Simulation summary

Y3CuO6 in P-1, triclinic, Sc_Y (6-fold site), 1 in 9
functional: HSE12
remark: doubtful
calculated max. energy gap near EF: 2.860 eV

As2S3 in Pnma
functional: r2SCAN+D3(BJ)
calculated max. energy gap near EF: 1.327 eV
calculated highest occupied to lowest unoccupied eigenvalue gap: 1.327 eV
expt.: As2S3 (amorphous, glass): band gap 2.5 eV